Calculations on the gas-phase reaction AlH2(iBu) → AlH3 + Me2C=CH2 with PBE0-D3(BJ) (remark: the same calculation in ωB97M-V missed its lab check; the saddle lies below the separated products) yield an activation enthalpy at 298 K (one step) of 85.5 kJ/mol and an activation entropy at 298 K and 1 bar (one step) of -17 J/(mol K). With HSE06 on r²SCAN geometries, we obtain for an In atom (bonded to 6 O at 2.09 to 2.54 Å) in amorphous In-Ga-Zn oxide (In:Ga:Zn = 3:1:1) (defect-free, quenched sample 3) (remark: such values missed their lab check, which had only other elements; a learned potential made the glass) a quadrupole coupling C_Q of ¹¹⁵In of -238 MHz. With ωB97M-V without VV10//ωB97X-D3(BJ), we obtain for gaseous Si(vinyl)3 (name: trivinylsilicon) (remark: not checked against measurements) a mean static electronic polarizability of 17.2 Å³. With B2GP-PLYP-D3(BJ)//ωB97X-D3(BJ), we obtain for the gas-phase bond fission of AlF<sub>3</sub> yielding AlF<sub>2</sub> + F (remark: not checked against measurements) a bond dissociation energy at 0 K of 6.59 eV.